| compound | space group | theory | B0 [GPa] |
|---|---|---|---|
| Ta2WSiC4 | P3m1 | PBEsol | 227 |